{"compound": "amorphous InGaZnO4 generated with a cooling rate of 3 K/ps", "system": "O atom (bonded to 2 In, 1 Ga and 1 Zn; 2.70 Å from the defect) at an O vacancy (charge +2; the missing O was bonded to 2 In, 1 Ga and 1 Zn; nearest metals In at 2.0 Å, Zn at 2.1 Å, Ga at 2.3 Å, In at 2.8 Å and In at 2.8 Å)", "method": "r²SCAN", "remark": "such values missed their lab check; a learned potential made the glass; includes a lasting rearrangement of the glass", "quadrupole coupling C_Q of ¹⁷O [MHz]": -1.47, "field-gradient asymmetry η": 0.77}